Computed values

Crystal  Space group  System  measured  Theory  Remark  E_f [eV/atom]
V2Pd5Au  I4/mmm  -  -  r2SCAN  not the ground state  -0.3
Ti₂Pt₂S₅O₃  Cm  -  -  PBEsol  -  -1.1
Be3N2  P63/mmc  -  formation enthalpy -136.5 kcal/mol (β, hexagonal, 298 K)  PBEsol  -  -1.1
MgRh₂Ni  I4̄m2  -  -  LDA  doubtful: it includes the strain energy of another functional's geometry  -0.1
NbWS₃Se  Pm  ultrathin sheet, 1 layer  -  optB88-vdW  -  -1.0
Pb6STe4Se  Cm  -  -  r2SCAN  -  -0.5
Mg₃La₂Zn₃  R3m  -  -  HSE06  doubtful: it includes the strain energy of another functional's geometry  -0.3
InPd₄Sb₃  Imm2  -  -  PBEsol  -  -0.5
CuNi3Al6  Amm2  -  -  PBEsol  -  -0.4
CrMo2Co5  Cmmm  -  -  r2SCAN  doubtful  0.2
CdHg₃Se₃S  R3m  -  -  PBEsol+D3(BJ)  doubtful: it includes the strain energy of another functional's geometry  -0.3
NiRh₃Al₈  Pm3̄m  -  -  vdW-DF-cx  doubtful: it includes the strain energy of another functional's geometry  -0.5
Mg4Zn4Te3Se5  P1  -  -  PBEsol  -  -0.8
SrBiF₅  C2/c  -  -  SevenNet-l3i5 (machine-learned potential)  -  -3.1
In₄B₄P₂Sb₅As  Fmm2  -  -  PBEsol  -  0.2
Mg2HfGeO6  R3  -  -  TM  doubtful: the cell isn't fully relaxed  -2.8
MoWSi₃C₅  Cm  -  -  r2SCAN  -  0.3
Sc₂AsTe  P6₃/mmc  -  -  LDA  doubtful: it includes the strain energy of another functional's geometry  -1.5
Zr5Se7O  R3m  -  -  MACE-MPA-0 (machine-learned potential)  -  -1.6
Mg2Pd8Zn  P4/mmm  -  -  optPBE-vdW  -  -0.4
SnGeTe₃S  P1  -  -  PBEsol  -  -0.1
SrMg₂Au  Cmcm  -  -  r2SCAN  -  -0.5
TiRh₂  Pnma  -  -  r2SCAN+SOC  doubtful: it includes the strain energy of another functional's geometry  -0.8
CaMgZn2Se4  Amm2  -  -  PBEsol  -  -1.0
HfTi₂VO₈  Immm  -  -  PBEsol  -  -3.0
AgSbSeS₂  Cm  -  -  PBEsol  -  -0.1
Nb₆Se₃S  Amm2  -  -  MACE-MPA-0 (machine-learned potential)  doubtful: it includes the strain energy of another functional's geometry  -0.7
HfTiMo₂W₂O₁₈  I4mm  -  -  PBEsol  -  -2.0
Rb₂BaCd₂Se₂S₂  Cm  -  -  r2SCAN  -  -1.4
TaNiGa  I4mm  -  -  HSE06  doubtful: it includes the strain energy of another functional's geometry  -0.3
Li₂HOCl  P4mm  -  -  LDA  -  -1.9
VRu3Ge2  P4/mmm  -  -  PBEsol  -  -0.3